Simulation summary

| Formula | Case | Method | Remark | E$_{mix}$ (reference: InSbSe$_3$ and InSbTe$_3$ sheets of the same type) [meV per atom] |
|---|---|---|---|---|
| In1 Sb1 Se2 Te1 | nanosheet | HSE06 | doubtful: it includes the strain energy of another functional's geometry | 4.719 |